Computed values

* gaseous Co(C2H4), name: (ethylene)cobalt: B2GP-PLYP-D3(BJ)//ωB97X-D3(BJ) (remark: not checked against measurements; a ground state's spin is unsure) adiabatic ionization energy 5.40 eV, vertical electron affinity 0.35 eV, adiabatic electron affinity 0.43 eV, anion vertical detachment energy 0.43 eV
* gaseous PCl2(NHtBu), name: (tert-butylamino)dichlorophosphine: r²SCAN-D4//ωB97X-D3(BJ) (remark: not checked against measurements; the ion is at best metastable) adiabatic ionization energy 8.30 eV